DFT results

* CuTe2 (space group Pa-3), spin-orbit: if heavy: Eliashberg theory (on r2SCAN's linear response, with PBEsol's spin-orbit correction) logarithmic mean energy of the phonons that couple in r2SCAN, with any correction for spin-orbit coupling 8.8 meV, London penetration depth without defects in r2SCAN, with any correction for spin-orbit coupling 83 nm, coherence length without defects in r2SCAN, with any correction for spin-orbit coupling 284 nm, product of λ and the phonons' mean square energy in r2SCAN, with any correction for spin-orbit coupling 64 meV²
* Mo7 Tc1 (space group Im-3m, #229), spin-orbit: if heavy: r²SCAN logarithmic mean energy of the phonons that couple in r2SCAN, with any correction for spin-orbit coupling 21.4 meV, London penetration depth without defects in r2SCAN, with any correction for spin-orbit coupling 39 nm, coherence length without defects in r2SCAN, with any correction for spin-orbit coupling 41 nm, spread of the superconducting gap over the Fermi surface in r2SCAN, with any correction for spin-orbit coupling 46 %, product of λ and the phonons' mean square energy in r2SCAN, with any correction for spin-orbit coupling 414 meV²
* O5 Sc4 (space group I4/m, #87), spin-orbit: if heavy: r²SCAN logarithmic mean energy of the phonons that couple in r2SCAN, with any correction for spin-orbit coupling 37.7 meV, London penetration depth without defects in r2SCAN, with any correction for spin-orbit coupling 57 nm, coherence length without defects 212 nm, spread of the superconducting gap over the Fermi surface in r2SCAN, with any correction for spin-orbit coupling 32 %, product of λ and the phonons' mean square energy in r2SCAN, with any correction for spin-orbit coupling 832 meV²
* B12 Mo1 Nb4 Sc1 (space group P6/mmm, #191), spin-orbit: if heavy: r²SCAN logarithmic mean energy of the phonons that couple in r2SCAN, with any correction for spin-orbit coupling 16.1 meV, London penetration depth without defects in r2SCAN, with any correction for spin-orbit coupling 57 nm, coherence length without defects in r2SCAN, with any correction for spin-orbit coupling 13 nm, spread of the superconducting gap over the Fermi surface in r2SCAN, with any correction for spin-orbit coupling 61 %, product of λ and the phonons' mean square energy in r2SCAN, with any correction for spin-orbit coupling 1463 meV²
* Al3 Ba3 Ge2 Si1 (space group P-62m, #189), spin-orbit: if heavy: r²SCAN logarithmic mean energy of the phonons that couple in r2SCAN, with any correction for spin-orbit coupling 7.8 meV, London penetration depth without defects in r2SCAN, with any correction for spin-orbit coupling 93 nm, coherence length without defects in r2SCAN, with any correction for spin-orbit coupling 28 nm, spread of the superconducting gap over the Fermi surface in r2SCAN, with any correction for spin-orbit coupling 23 %, product of λ and the phonons' mean square energy in r2SCAN, with any correction for spin-orbit coupling 169 meV²
* B11 Si3 (space group Cm, #8), spin-orbit: if heavy: r²SCAN logarithmic mean energy of the phonons that couple in r2SCAN, with any correction for spin-orbit coupling 54.6 meV, London penetration depth without defects in r2SCAN, with any correction for spin-orbit coupling 94 nm, coherence length without defects in r2SCAN, with any correction for spin-orbit coupling 63 nm, spread of the superconducting gap over the Fermi surface in r2SCAN, with any correction for spin-orbit coupling 56 %, product of λ and the phonons' mean square energy in r2SCAN, with any correction for spin-orbit coupling 2642 meV²
* Al1 B4 Nb1 (space group P6/mmm, #191), spin-orbit: if heavy: r²SCAN logarithmic mean energy of the phonons that couple in r2SCAN, with any correction for spin-orbit coupling 39.8 meV, product of λ and the phonons' mean square energy in r2SCAN, with any correction for spin-orbit coupling 580 meV²
* ZrNbC2 (space group P4/nmm), spin-orbit: if heavy: r²SCAN logarithmic mean energy of the phonons that couple in r2SCAN, with any correction for spin-orbit coupling 19.7 meV, London penetration depth without defects in r2SCAN, with any correction for spin-orbit coupling 54 nm, coherence length without defects in r2SCAN, with any correction for spin-orbit coupling 23 nm, spread of the superconducting gap over the Fermi surface in r2SCAN, with any correction for spin-orbit coupling 59 %, product of λ and the phonons' mean square energy in r2SCAN, with any correction for spin-orbit coupling 1352 meV²
* Ti$_2$InN MAX phase, spin-orbit: if heavy: r²SCAN logarithmic mean energy of the phonons that couple in r2SCAN, with any correction for spin-orbit coupling 27.7 meV, London penetration depth without defects in r2SCAN, with any correction for spin-orbit coupling 70 nm, coherence length without defects in r2SCAN, with any correction for spin-orbit coupling 319 nm, spread of the superconducting gap over the Fermi surface in r2SCAN, with any correction for spin-orbit coupling 120 %, product of λ and the phonons' mean square energy in r2SCAN, with any correction for spin-orbit coupling 538 meV², depairing current density without defects 6 MA/cm²
* Ti2MoZn (space group P4/mmm), spin-orbit: if heavy: r²SCAN logarithmic mean energy of the phonons that couple in r2SCAN, with any correction for spin-orbit coupling 17.8 meV, London penetration depth without defects in r2SCAN, with any correction for spin-orbit coupling 55 nm, coherence length without defects in r2SCAN, with any correction for spin-orbit coupling 98 nm, spread of the superconducting gap over the Fermi surface in r2SCAN, with any correction for spin-orbit coupling 75 %, product of λ and the phonons' mean square energy in r2SCAN, with any correction for spin-orbit coupling 285 meV², depairing current density without defects 34 MA/cm²
* La2 Y1 (space group I4/mmm, #139), spin-orbit: if heavy: r²SCAN logarithmic mean energy of the phonons that couple in r2SCAN, with any correction for spin-orbit coupling 5.4 meV, London penetration depth without defects in r2SCAN, with any correction for spin-orbit coupling 97 nm, coherence length without defects in r2SCAN, with any correction for spin-orbit coupling 7 nm, spread of the superconducting gap over the Fermi surface in r2SCAN, with any correction for spin-orbit coupling 36 %, product of λ and the phonons' mean square energy in r2SCAN, with any correction for spin-orbit coupling 104 meV²
* Cu1 Te1 (space group P4/nmm, #129), spin-orbit: if heavy: Eliashberg theory (on r2SCAN's linear response, with PBEsol's spin-orbit correction) logarithmic mean energy of the phonons that couple in r2SCAN, with any correction for spin-orbit coupling 7.3 meV, London penetration depth without defects in r2SCAN, with any correction for spin-orbit coupling 57 nm, coherence length without defects in r2SCAN, with any correction for spin-orbit coupling 2837 nm, product of λ and the phonons' mean square energy in r2SCAN, with any correction for spin-orbit coupling 51 meV²
* C3 Ti1 V2 (space group P-3m1, #164), spin-orbit: if heavy: r²SCAN logarithmic mean energy of the phonons that couple in r2SCAN, with any correction for spin-orbit coupling 32.1 meV, London penetration depth without defects in r2SCAN, with any correction for spin-orbit coupling 63 nm, coherence length without defects in r2SCAN, with any correction for spin-orbit coupling 21 nm, spread of the superconducting gap over the Fermi surface in r2SCAN, with any correction for spin-orbit coupling 39 %, product of λ and the phonons' mean square energy in r2SCAN, with any correction for spin-orbit coupling 1430 meV²
* B4 Li2 Mg1 (space group R-3m, #166), spin-orbit: if heavy: r²SCAN logarithmic mean energy of the phonons that couple in r2SCAN, with any correction for spin-orbit coupling 59.2 meV, London penetration depth without defects in r2SCAN, with any correction for spin-orbit coupling 50 nm, coherence length without defects in r2SCAN, with any correction for spin-orbit coupling 70 nm, spread of the superconducting gap over the Fermi surface in r2SCAN, with any correction for spin-orbit coupling 197 %, product of λ and the phonons' mean square energy in r2SCAN, with any correction for spin-orbit coupling 2535 meV²
* Mg3 Ru1 Y2 (space group P4/mmm, #123), spin-orbit: if heavy: r²SCAN logarithmic mean energy of the phonons that couple in r2SCAN, with any correction for spin-orbit coupling 16.1 meV, product of λ and the phonons' mean square energy in r2SCAN, with any correction for spin-orbit coupling 85 meV²
* CaY7N8 (space group Fm-3m), spin-orbit: if heavy: r²SCAN logarithmic mean energy of the phonons that couple in r2SCAN, with any correction for spin-orbit coupling 33.4 meV, product of λ and the phonons' mean square energy in r2SCAN, with any correction for spin-orbit coupling 295 meV²
* Cu3 S4 (space group Fd-3m, #227), spin-orbit: if heavy: r²SCAN logarithmic mean energy of the phonons that couple in r2SCAN, with any correction for spin-orbit coupling 17.5 meV, London penetration depth without defects in r2SCAN, with any correction for spin-orbit coupling 62 nm, coherence length without defects in r2SCAN, with any correction for spin-orbit coupling 45 nm, spread of the superconducting gap over the Fermi surface in r2SCAN, with any correction for spin-orbit coupling 32 %, product of λ and the phonons' mean square energy in r2SCAN, with any correction for spin-orbit coupling 349 meV²
* Mg1 Nd2 O3 (space group Immm, #71), spin-orbit: if heavy: r²SCAN logarithmic mean energy of the phonons that couple in r2SCAN, with any correction for spin-orbit coupling 25.4 meV, product of λ and the phonons' mean square energy in r2SCAN, with any correction for spin-orbit coupling 304 meV²
* Zn3InO4 (space group I-42m), spin-orbit: if heavy: r²SCAN logarithmic mean energy of the phonons that couple in r2SCAN, with any correction for spin-orbit coupling 26.6 meV, London penetration depth without defects in r2SCAN, with any correction for spin-orbit coupling 71 nm, coherence length without defects in r2SCAN, with any correction for spin-orbit coupling 485 nm, spread of the superconducting gap over the Fermi surface in r2SCAN, with any correction for spin-orbit coupling 19 %, product of λ and the phonons' mean square energy in r2SCAN, with any correction for spin-orbit coupling 521 meV²
* B6 Nb4 P2 Sc1 (space group P-6m2, #187), spin-orbit: if heavy: r²SCAN logarithmic mean energy of the phonons that couple in r2SCAN, with any correction for spin-orbit coupling 36.6 meV, product of λ and the phonons' mean square energy in r2SCAN, with any correction for spin-orbit coupling 585 meV²
* Mo3Tc2Si3 (space group Ibam), spin-orbit: if heavy: r²SCAN logarithmic mean energy of the phonons that couple in r2SCAN, with any correction for spin-orbit coupling 17.5 meV, London penetration depth without defects in r2SCAN, with any correction for spin-orbit coupling 89 nm, coherence length without defects in r2SCAN, with any correction for spin-orbit coupling 14 nm, spread of the superconducting gap over the Fermi surface in r2SCAN, with any correction for spin-orbit coupling 53 %, product of λ and the phonons' mean square energy in r2SCAN, with any correction for spin-orbit coupling 441 meV²
* MoGe (space group P213), spin-orbit: if heavy: r²SCAN logarithmic mean energy of the phonons that couple in r2SCAN, with any correction for spin-orbit coupling 13.1 meV, London penetration depth without defects 75 nm, coherence length without defects in r2SCAN, with any correction for spin-orbit coupling 23 nm, spread of the superconducting gap over the Fermi surface in r2SCAN, with any correction for spin-orbit coupling 15 %, product of λ and the phonons' mean square energy in r2SCAN, with any correction for spin-orbit coupling 272 meV²
* C2 Nb1 Sc2 Se1 (space group P-3m1, #164), spin-orbit: if heavy: r²SCAN logarithmic mean energy of the phonons that couple in r2SCAN, with any correction for spin-orbit coupling 25.1 meV, London penetration depth without defects 59 nm, coherence length without defects in r2SCAN, with any correction for spin-orbit coupling 469 nm, spread of the superconducting gap over the Fermi surface in r2SCAN, with any correction for spin-orbit coupling 26 %, product of λ and the phonons' mean square energy in r2SCAN, with any correction for spin-orbit coupling 682 meV²
* N2 S2 Sc1 Zr2 (space group R-3m, #166), spin-orbit: if heavy: r²SCAN logarithmic mean energy of the phonons that couple in r2SCAN, with any correction for spin-orbit coupling 27.9 meV, product of λ and the phonons' mean square energy in r2SCAN, with any correction for spin-orbit coupling 441 meV²